Simulation summary

compound & system & theory & remark & reaction energy between isolated reactants and isolated products [eV] \\
\hline
a-HfO$_2$ slab with 6.7 surface OH per nm² & reaction [C4H10N]* + Hf(NMe2)4 → NMe2* + [C4H10N]Hf(NMe2)3 (Hf(NMe2)4 = tetrakis(dimethylamido)hafnium) at a full inhibitor layer of butylamine (bound by BuNH2 + OH* → C4H10N* + H2O; 4.2 per nm²), less one molecule per cell,, 1.19 nm² periodic slab model & ωB97M-V//r2SCAN+rVV10 & not checked against measurements; one patch of a glass that a learned potential made & 0.41 \\